Calculated properties

Crystal  Space group  Case  Method  Remark  Result
trigonal Zr₈Ge₂C₃N₃  P3̄m1  C_N× center (site 1 of 2), 48-atom host supercell  PBEsol  -  density of states within about 0.4 eV of the Fermi energy 0.280 states/eV per atom
orthorhombic GaB₄As₅(1 0 0)  Imm2  3.5 Å slab  HSE06  doubtful: it includes the strain energy of another functional's geometry  surface energy γ 0.8 J m⁻²
CaPd2Zn2  I4/mmm  neutral Pd vacancy (4-fold site), 30-atom cell, from the pure elements  PET-OMat-S (machine-learned potential)  -  ΔEf 1.5 eV
tetragonal Mg₂CuInS₄  I4̄2m  Mn_Cu center, sublattice concentration 1/4  r2SCAN  doubtful: the moment doesn't fit the electron count, so bands are partly filled on this k-mesh  net μ_spin per cell 4.577 μB; largest single-site spin moment (m_max) 4.191 μB
Co₂TeO₃Cl₂  -  two-dimensional structure  r²SCAN-L  -  largest single-site spin moment (m_max) 2.544 μB
hexagonal SrRh₆As₄  P6̄m2  Si_As center (9-fold site), sublattice concentration 1/12  mBEEF  -  density of states within about 0.4 eV of the Fermi energy 0.445 states/eV per atom
Mg6CoSn2  P-62m  Cu substituting for Mg (13-fold site), 1 in 18  HSE06  doubtful: it includes the strain energy of another functional's geometry  energy of substitution 0.6 eV
triclinic Ca₂NiTe₄O₁₀Cl₂  P1̄  -  PBEsol  -  largest single-site spin moment (m_max) 1.493 μB